DFT results

compound; symmetry; method; result; experimental value
RbRhSb; P4/nmm; DFT (PBE); total magnetic moment per atom 0.0 μ_B/atom; -
Y₃O₃BrCl₂; Cmme; HSE06 hybrid DFT; calculated band gap 6.1 eV; -
RbAgTiTe₃; P2₁/m; r²SCAN+rVV10; "mass density 5.72 g/cc; E_coh per atom 3.54 eV per atom"; -
BaLa₂S₄; C2/m; r²SCAN+rVV10; "mass density 4.39 g/cc; E_coh per atom 5.73 eV per atom"; BaLa2S4 (Th3P4 type, I-43d): density = 5.09 g/cm³ (X-ray density)